{"formula": "clean Pt(111) single-crystal surface", "case": "ordered monolayer of the carboxylic acid C13H26O2 (R-COOH → RCOO* + ½ H2, R = dodecyl), 3.75 × 10¹⁴ molecules/cm², 1 per cell", "xc": "BEEF-vdW on rev-vdW-DF2 geometries", "remark": "not checked against measurements", "monolayer formation energy per molecule from the uncoated substrate and the vapor (negative values favorable) [eV]": -0.68, "bare-substrate work function [eV]": 5.92}